Simulation summary

crystal	space group	case	theory	density of states within about 0.2 eV of the Fermi level [states/eV per atom]
(0 1 0)-oriented NiIn₂ surface	Fddd	9.4 Å slab	BEEF-vdW	0.476